{"compound": "Ag₂Cu₂Al", "space_group": "R3m", "system": "uniaxial strain ∥ [0001]: +1.2%", "method": "PBE", "energy relative to the unstrained cell [meV/atom]": 0.790, "uniaxial stress, positive in tension [GPa]": 1.391}
{"compound": "rock-salt InN", "space_group": "Fm3̄m", "method": "BLYP", "longitudinal speed of sound in a polycrystal [km/s]": 5.546, "transverse speed of sound in a polycrystal [km/s]": 3.286, "elastic Debye temperature [K]": 449.7, "observed": "InN (P63mc): Debye temperature = 660 K (298 K)"}